Computed values

Within DFT (r2SCAN), the CsCl-type NiAl(110) / 4 atomic planes of hcp Ru(0001) / CsCl-type NiAl(110) junction (listed from the bottom up, matched at 7:13:7 surface cells, strained by up to 1.4%, close-packed rows parallel) (remark: an idealized interface) is found to have a net Bader charge per area of the lower NiAl of 5.2 e/nm², a net Bader charge per area of the Ru of -10.5 e/nm² and a net Bader charge per area of the upper NiAl of 5.2 e/nm².

Within B3LYP-D4/C-PCM, the second transition state in the aqueous cleavage of the Si-O bond of SiF3-OSi(CH3)3 (a cluster model of a silylated oxide or low-k film) by water (3 further explicit waters, in pure water, associative path; at this point: Si-O breaks and H transfer) is found to have a Si-O distance (bond to the leaving group) of 1.657 Å and a magnitude of the imaginary frequency of 68 cm-1.

a neutral Rb atom interacting with a neutral Xe atom in vacuum (lowest electronic state found, relative to the separate atoms) was studied in scalar-relativistic r2SCAN (remark: not checked against measurements), where its interaction energy (0.3 Å apart) equals 11563.7 eV, its interaction energy (0.35 Å apart) equals 7908.8 eV, its interaction energy (0.4 Å apart) equals 5439.1 eV, its interaction energy (0.45 Å apart) equals 3873.2 eV, its interaction energy (0.5 Å apart) equals 2863.6 eV and its interaction energy (0.6 Å apart) equals 1675.5 eV.

the gas-phase oxidative addition Rh(EtCp) + NH3 → RhH(EtCp)(NH2) was studied in ωB97X-D3(BJ), where its N-H distance (broken bond, in the product) equals 2.32 Å, its N-H Mayer bond order (broken bond, in the product) equals 0.06, its Rh-N distance (new bond in the product) equals 1.88 Å, its Rh-N Mayer bond order (new bond in the product) equals 1.01, its Rh-H distance (new bond in the product) equals 1.57 Å and its Rh-H Mayer bond order (new bond in the product) equals 0.89.

Within PW6B95-D3(BJ)//ωB97X-D3(BJ), the gas-phase silylation reaction MoCl5 + SiH2Cl2 → Mo(SiHCl2)Cl4 + HCl (remark: not checked against measurements) is found to have a reaction enthalpy at 298 K of 25.0 kJ/mol.

Within DFT (r2SCAN), an O atom (bonded to 3 Ga; to 4 Ga without the defect; 1.92 Å from the defect) at an O vacancy (charge 0; the missing O was bonded to 3 Ga; nearest metals Ga at 1.2 Å, Ga at 1.9 Å, Ga at 2.5 Å, Ga at 3.3 Å and Ga at 3.4 Å) in amorphous Ga2O3 (a-Ga2O3) (remark: not checked against measurements; a learned potential made the glass; includes a lasting rearrangement of the glass; with the core hole its sign may differ) is found to have an initial-state O 1s binding-energy shift (relative to its element's mean in the defect-free film) of 0.63 eV and an initial-state O 1s binding-energy shift (relative to the same atom without the defect) of 0.54 eV.

Palladium replacing zirconium in monoclinic ZrO2 (P21/c, No. 14) (in its lowest form at each charge) was studied in hybrid DFT (HSE06) (remark: not checked against measurements), where its relaxation volume (charge 0) equals -2.3 Å³, its slope of the formation energy with tensile biaxial strain in the (001) plane (charge 0) equals 106 meV/% and its slope of the formation energy with tensile strain under uniaxial stress along [100] (charge 0) equals 4 meV/%.

Within hybrid DFT (HSE06), interstitial Ru in hexagonal La2O3 (P-3m1) (remark: a lower state may be missing; this method missed its lab check on levels) is found to have an emission width at 300 K (hole capture at charge +1) of 0.73 eV.

Within ωB97M-V//ωB97X-D3(BJ), the gas-phase dissociation CuCl⁺ → Cu + Cl⁺ (remark: not checked against measurements) is found to have a dissociation energy at 0 K of 6.74 eV.

the gas-phase dissociative ionization e⁻ + GeMe2(iPr) → GeMe(iPr)⁺ + CH3 + 2 e⁻ was studied in ωB97M-V//ωB97X-D3(BJ) (remark: not checked against measurements), where its thermochemical threshold energy at 0 K equals 9.59 eV.

gaseous NiCp2 (name: bis(cyclopentadienyl)nickel) was studied in ωB97X-D3(BJ), where its Ni-C distance (center to ligand) equals 2.196 Å and its Cp-Ni-Cp angle equals 180 degrees.

fluorine substituting for oxygen in amorphous gallium zinc oxide with Ga:Zn = 1:5 (at an O site originally bonded to Zn at 1.93 Å, Zn at 1.95 Å, Zn at 1.95 Å, Zn at 2.02 Å) was studied in HISS (remark: a learned potential made the glass; not checked against measurements; one site in one model), where its reaction energy of filling the O vacancy (negative if favourable) (from ½F2, charge 0 when empty and +1 when filled, Fermi level at the conduction band minimum) equals -3.89 eV and its reaction energy of filling the O vacancy (negative if favourable) (from ½F2, charge +2 when empty and +1 when filled, Fermi level at the conduction band minimum) equals -6.59 eV.